We ran r²SCAN+rVV10 on CaMg3ZnO5 [No. 160] and found that its mass density is 4.23 g/cm3, its E_compound − E_competing phases is 73 meV/atom and its cohesive energy is 5.09 eV/atom.
We ran r2SCAN on Zr5Ga4Si [Cmcm] and found that its shear modulus is 79 GPa and its Young's modulus (Y) is 196 GPa.
We ran r2SCAN on Ti2CuGa5 [No. 123] and found that its B0 is 121 GPa.
We ran r²SCAN+rVV10 on CuInZrS3 [Cmcm] and found that its net magnetization is 0.00 Bohr magnetons per atom.
When the (10-17) surface of TlBiS2 [R-3m] is calculated with r2SCAN, the surface energy is 0.24 J/m².
We ran r2SCAN on Zn2PtO4 (20-1) [No. 8] (remark: may be polar) and found that its surface energy is 1.61 J/m².
We ran r2SCAN on Zr5As4 [P63/mcm] and found that its shear modulus is 64 GPa and its Young's modulus (Y) is 166 GPa.
When Sr3P2O [No. 167] is calculated with r2SCAN, the E_form is -1.72 eV/atom.